Crystal  Space group  Case  Method  Remark  Isotropic hyperfine coupling constant of ¹⁷⁷Hf [MHz]  ¹⁷⁷Hf anisotropic hyperfine parameter b (A∥ = a + 2b) [MHz]
monoclinic HfO2  P21/c  Lu on Hf's site, charge 0, spin 1/2, about C1 symmetry, nucleus: Hf with 7 O at 2.04 to 2.20 Å, 2.11 Å from the atom with the most spin  PBEsol on HSE06 geometries  a lower, rearranged state exists; the isotropic part lacks core polarization  -13.0  -0.36